At the r²SCAN level, an O atom (bonded to 1 In, 2 Ga and 1 Zn; 2.49 Å from the defect) at an O vacancy with one H 2.3 Å away (charge -1; as H on metal; the missing O was bonded to 3 In and 1 Ga; the metals nearest to the vacant site are Ga at 1.8 Å, In at 2.1 Å, In at 2.3 Å, In at 2.7 Å and Zn at 3.0 Å) in amorphous In-Ga-Zn oxide (In:Ga:Zn = 3:1:2) (remark: not checked against measurements; a learned potential made the glass; the structure isn't a minimum in HSE06; it may ionize in a larger cell; metals trap two of the electrons, and in HSE06 such forms are almost never as stable as charge +1; without the cell's charged background, about 0.2 eV higher per unit of positive charge; with the core hole its sign may differ) shows an initial-state chemical shift of the O 1s binding energy from its mean in the defect-free film of 0.14 eV and a defect-induced initial-state shift in the O 1s binding energy of the same atom of 0.26 eV.
According to RPBE, an As DB (backed by 2 Ga) near the Al2O3/GaAs(001) interface (As-terminated GaAs) (0.7 Å into the GaAs from interface 1, the upper As-terminated (001) face of GaAs against Al2O3, total charge 0, reaction: As-H + H′2 → As-H′ + HH′) (remark: one path at one site in one model; an end point may not be fully relaxed; the path dips below its end; not checked against measurements) has a final-state energy relative to the isolated neutral passivated site and gas-phase H2 of 0.76 eV.
At the r2SCAN on HSE06 geometries level, an oxygen vacancy adjacent to nitrogen replacing oxygen in zircon-type ZrSiO4 (charge 0, spin 1/2, about Cs symmetry, nucleus: Zr with 7 O at 2.06 to 2.24 Å, 3.76 Å from the atom with the most spin) (remark: this charge is never the stable one; the isotropic part is numerically unsure by about 3 MHz; the isotropic part lacks core polarization; in a test radical the isotropic part was over 25% off the all-electron value) shows an a_iso(⁹¹Zr) of -21.6 MHz.
At the transition-state theory on r2SCAN+rVV10 level, the reaction AsH2C(CH3)3(g) → AsHC(CH3)3* + H* (dissociative adsorption; AsHC(CH3)3 goes to the Al atom and H to the Sb atom) at two bonded surface atoms (bare Al and bare Sb) on clean AlSb (110) facet (surface supercell of 1.61 nm²) (remark: this method missed its lab check on barriers) shows a log10 k (s⁻¹) for barrier crossing from the adsorbed state, 400 °C of 4.1, a log10 k (s⁻¹) for barrier crossing from the adsorbed state, 550 °C of 5.7 and a log10 k (s⁻¹) for barrier crossing from the adsorbed state, 700 °C of 6.9.
At the ωB97M-V/SMD//B3LYP-D4 level, the aqueous oxidation of the Si-Si bond of SiH(OSiH3)(SiH3)-SiH3 (a cluster model of silicon's native oxide) by H2O2 with HCl (3 further explicit waters, etchant at 1 mol/L, its parts already together, one-step oxidation) (remark: this method missed its lab check; the change with temperature is unreliable) shows a ΔG‡(80 °C, largest rise from reactants or any earlier minimum) of 123.7 kJ mol⁻¹ and a log10 k (Eyring, per bond, k in s⁻¹, 80 °C, 1 M preassociated etchant) of -5.4.
At the HISS + transition-state theory with a kT/h prefactor level, a regular Si–O bond near the interface of orthorhombic-phase HfO2(100) on amorphous SiO2 (0.6 Å into the amorphous SiO2 from interface 1, total charge 0, reaction: Si-O + H2 → Si-H + H-O) (remark: one path at one site in one model; may include a change elsewhere in the stack; not checked against measurements) shows a log10 of the zero-point-energy-corrected forward reaction frequency in Hz (s⁻¹) at 125 °C of -25.3, a log10 of the zero-point-energy-corrected forward reaction frequency in Hz (s⁻¹) at 400 °C of -9.5, a log10 of the backward rate constant in s⁻¹, including ZPE correction, at 125 °C of 6.1 and a log10 of the backward rate constant in s⁻¹, including ZPE correction, at 400 °C of 9.1.
At the harmonic transition-state theory on RPBE//rev-vdW-DF2 level, the reaction AlH(CH3)2* → Al(CH3)2* + H* on Al-terminated RuAl(100) precovered with 1.9 tmm per nm² (1.07 nm² cell, tmm: trimethylenemethane) shows a log10 k_f(200 °C) in s⁻¹ of -1.5, a log10 k_f(300 °C) in s⁻¹ of 1.1, a log10 k_f(400 °C) in s⁻¹ of 3.0, a log₁₀(k_−1/s⁻¹), reverse step, per site with θ = 1 for each reacting adsorbate, T = 300 °C of 8.2 and a log₁₀ of the reaction probability per gas-surface collision at 300 °C, without blocking by the layer of -9.4.
At the r2SCAN on HSE06 geometries level, an oxygen self-interstitial adjacent to indium replacing gallium in β-Ga2O3 [C2/m, no. 12] (charge -1, spin 1/2, on the Ga site with 6 O at a mean 2.00 Å, about C1 symmetry, nucleus: O with 3 Ga at 1.86 to 1.92 Å, 2.15 Å from the atom with the most spin) (remark: this charge is never the stable one; in a test radical the isotropic part was over 25% off the all-electron value) shows a ¹⁷O A_iso of -62.6 MHz and an anisotropic ¹⁷O hyperfine coupling constant b (A∥ = a + 2b) of -31.8 MHz.
According to BEEF-vdW on rescaled rev-vdW-DF2 geometries, subsurface fluorine occupying an interstitial position in Al-terminated NiAl(100) (fluorine overlayer of 10.6 atoms/nm² (7 per cell), most loosely bound atom at its most stable interstitial site 2.15–4.3 Å deep, others left adsorbed) (remark: the same calculation in rev-vdW-DF2 missed its lab check on pure metals; reference state: metastable, as a structure with a displaced host atom lies lower) has an energy relative to adsorbed F of 4.36 eV.
According to r2SCAN+rVV10, wurtzite-type Zn0.67Mg0.33O containing Al at 8.33% of cation sites and charge-balancing cation vacancies at 4.17% of cation sites (unstressed, disorder represented by a single Zn26Mg16Al4O48 quasirandom cell) has an average Bader charge per O atom of -1.49 e.
At the r2SCAN on HSE06 geometries level, the vacancy adjacent to a substitutional gallium dopant in diamond-cubic Ge [Fd-3m, no. 227] (experimental lattice parameters, q = -2, S = 1/2, approximately Cs symmetry) (remark: probably depends on the cell's size; sensitive to the k-mesh) shows a summed spin population Σρ(Ga) of 0.00 electrons and a summed spin population Σρ(Ge) of 1.00 electrons.
At the r2SCAN ΔSCF on HSE06 geometries level, a Si atom (bonded to 2 O at 1.65 to 1.69 Å, 1 N at 1.76 Å and 1 C at 1.90 Å; 1.9 Å from the defect's centre; 2.1 Å into the amorphous SiO2 from the interface at the Si face (0001) of 4H-SiC) at an O vacancy (charge +1; spin moment 1 μB; 2.0 Å into the amorphous SiO2 from the interface at the Si face (0001) of 4H-SiC) in a stack of nitrided SiO2/4H-SiC (polar faces) (remark: atoms' shifts narrowly missed their lab check; one small model of the interface; the mean of any spin-split line; atoms move off their sites; the carrier is trapped on other atoms nearby; the frozen core made Si's shifts 12% too large in test molecules; includes this model's interface dipole) shows a Si 2p core-level shift relative to the mean binding energy inside defect-free 4H-SiC of 1.79 eV.
According to HSE06 ΔSCF on r2SCAN+rVV10 geometries, a C atom (bonded to H and 2 C; one of 5 alike) of intact adsorbed aniline on amorphous Ta2O5 bearing 4.7 OH groups per square nanometer (surface concentration Γ = 0.79 nm⁻²) (remark: its lab check passed, but had no case like this; one small patch, and a learned potential made the glass; the surface is metastable, as it has a lower form) has a C 1s binding energy (referenced to the vacuum level of the adsorbate-free surface, calibrated to one measured line) of 289.56 eV.
According to HISS, an interface-adjacent O interstitial in the HfO2/GaN(0001) heterostructure (0.5 Å into the GaN from interface 1, the Ga face, (0001), of GaN against HfO2, bonded to 4 Ga at charge +1, bonded to 1 Ga + 1 Hf + 1 N at charge 0) (remark: one site in one model; includes a wider rearrangement of the stack; the defect moves or rebonds away from this site; its depth differs with its charge; the same calculation in HSE06 missed its lab check) has an ε(+1/0) − E_VBM, GaN of 1.74 eV.
At the ωB97X-D3(BJ) level, the transition state for the protolysis reaction InCl3 + CH3C(O)OH → In(CH3C(O)O)Cl2 + HCl in the gas phase (singlet PES) shows a distance between the In and Cl atoms of the bond being broken of 2.68 Å, an In-Cl Mayer bond order (breaking bond) of 0.38, a distance between the H and O atoms of the bond being broken of 1.75 Å, a H-O Mayer bond order (breaking bond) of 0.05, a forming In–O bond length of 2.09 Å and a Mayer bond order of the incipient In···O bond of 0.83.
According to r2SCAN+rVV10, the reaction La-O + NH3 → La-NH2 + H-O of one molecule with one La-O bond in amorphous phase of La2O3 (at one representative 2.46 Å La–O bond, attacked La coordinated by 7 O, leaving O by 4 La at 104°, 106° and 135° to that bond) (remark: a learned potential made the glass; other bonds change too; the attacked bond doesn't fully break; includes a lasting rearrangement of the glass) has a ΔZPE‡ relative to the separated gas molecule and glass host of -0.05 eV and a ZPE-corrected minus uncorrected reaction energy (both measured from the free gas and the empty glass) of 0.05 eV.
According to r2SCAN molecular dynamics, the recoil ejection of Br from the surface of initially bare amorphous HfO2, then modified (O replaced by 2 Br: 0.8 per nm²) (kick along the outward normal to the Br atom, which has 2 Br-Hf bonds to the surface and lies 0.40 Å below the highest atom, 1.19 nm² cell at 0 K) (remark: not checked against measurements; the fragment may still share charge with the slab where its flight was stopped; a learned potential made the glass) has a threshold recoil energy of 6.39 eV and a minimum recoil energy for ejection over the removal energy at frozen geometry of 1.22.
At the rev-vdW-DF2//r2SCAN+rVV10 level, the reaction N-H* + Ti(OMe)4 → N-Ti(OMe)3* + MeOH (first ligand exchange) on β-Si3N4(0001) with 6.0 NH2 and 6.0 NH per nm² (1.50 nm² cell) (remark: not checked against measurements) shows a reactant E_ad (negative for exothermic adsorption) of -0.74 eV, a final-state energy with the by-product desorbed, referenced to the isolated reactants of 0.17 eV, a reaction energy from isolated reactants to adsorbed products (before desorption) of -0.33 eV and a volatile by-product desorption energy of 0.50 eV.
According to r2SCAN+rVV10//rev-vdW-DF2, the reaction Al(C2H5)Cl* → Al(C2H5)* + Cl* on Al-terminated Ni2Al3(10-11) (remark: the same calculation in rev-vdW-DF2 missed its lab check) has an activation energy from the adsorbed reactant of 0.07 eV.
According to r2SCAN on r2SCAN+rVV10 geometries, reacted B2H6 (rearranged) on bare (10-10) face of GaN (surface concentration Γ = 1.01 nm⁻²) (remark: other products may be lower) has a vacuum level with the adsorbate relative to that of the adsorbate-free surface of 0.40 eV.
According to r2SCAN with semicore states, a Ga atom (bonded to 4 O at 1.85 to 1.89 Å) in amorphous Ga-Zn oxide (Ga:Zn = 2:1) (defect-free, quenched sample 8) (remark: such values missed their lab check; a learned potential made the glass) has a ⁷¹Ga quadrupolar coupling constant C_Q of 14.3 MHz.
At the GGA-PBEsol level, a lone niobium adatom on bare cubic-phase TaN(100) with a distorted structure (adsorption only, no surface reaction) (remark: the same calculation in r2SCAN+rVV10 missed its lab check; rests on an intact structure that is metastable against reacting with the surface; the program warned about an electronic state; a soft, vacancy-free slab, unlike the real crystal) shows an adatom binding energy E_b, free-atom reference (positive = bound) of 4.98 eV.
At the RPBE//rev-vdW-DF2 level, the elementary step Co(CH3C(O)CC(CH3)O)(acac)_ad → Co(acac)_ad + CH3C(O)CC(CH3)O_ad on the Co/Si-terminated (110) face of CoSi2 (acac: acetylacetonate) (remark: the barrier may be too low, as DFT didn't follow the whole path; the barrier may be far too high, as the path may not begin at the reactant's lowest pose) shows an activation energy from the adsorbed reactant of 0.68 eV.
According to HISS, interstitial hydrogen adjacent to magnesium replacing hafnium in HfZrO4 [Pc, no. 7] (total magnetization (μB): 1 for q = 0, 0 for q = -1, metastable minimum for q = -1) (remark: one charge is never the lowest (negative U); such values missed their lab check) has an E_em for electron capture at q = 0 (vertical, if radiative) of 3.36 eV and a vertical optical ionization energy, electron to the conduction band, initial charge state -1 of 6.47 eV.